Formula; Symmetry; Case; Functional; Remark; Principal ²⁷Al hyperfine value (smallest in size) [MHz]; Principal ²⁷Al hyperfine value (middle in size) [MHz]; Principal ²⁷Al hyperfine value (largest in size) [MHz]
wurtzite AlN; P63mc; B on Al's site next to Ca on Al's site, charge 0, spin 1/2, about Cs symmetry, nucleus: Al with 4 N at 1.87 to 1.92 Å, 1.92 Å from the atom with the most spin; HSE; the isotropic part lacks core polarization; -22.4; -25.4; -26.0